First-principles data

compound & space group & case & functional & remark & electron effective mass m* [m₀] & measured \\
\hline
Cd5ZnS5Se & P2 & -1.5% uniaxial strain along [001] & LDA & - & 0.09 & - \\
TiO2 & P3121, #152 & -0.5% [0001] uniaxial strain & PBE & - & 1.20 & unstrained TiO2 (anatase, I41/amd): electron mass 1 m_e (smallest effective mass, slightly oxygen-deficient) \\
SnBr4 & P21/c, #14 & - & rev-vdW-DF2 & - & 0.62 & - \\
KBiHf2O6 & Pmm2, #25 & under uniaxial strain of +3% in the [010] direction, other dimensions fixed & SCAN & doubtful & 1.22 & - \\
VNbO5 & Pm, #6 & (001) plane strained biaxially by +1.6% & PBE & doubtful & 1.03 & - \\
antifluorite K2Te & - & under +4.5% shear between [001] and [110] & LDA & - & 0.28 & - \\
orthorhombic BaTiO3 & - & - & WC & - & 0.82 & BaTiO3 (P4mm): electron mass 6.5 m_e (n-type) \\
Li8HfO6 & R-3, #148 & (0001) plane strained biaxially by +1.2% & PBEsol & doubtful & 1.49 & - \\
ZrHfSiO6 & P2 & +4.5% uniaxial strain along [010] & LDA & - & 0.64 & - \\
CsGeI2Br & P4/mmm, #123 & - & PBEsol & doubtful: the gap is so narrow that the bands may be inverted & 0.06 & - \\
BiSeBr & Pnma, #62 & lattice parameters set to BiSeI values & PBE & - & 0.36 & - \\
BaSnF4 & P4/nmm, #129 & - & PBE+D3(BJ) & - & 0.64 & - \\